Simulation summary

With PET-OMat-S (machine-learned potential), we obtain for Cd2HgZnSeTe3 in Pmm2 a lowest optical phonon at the zone centre (negative if imaginary) of 23.72 cm⁻¹.
Calculations on VCoSi in R-3m with SevenNet-l3i5 (machine-learned potential) yield a lowest optical phonon at the zone centre (negative if imaginary) of 116.0 cm⁻¹.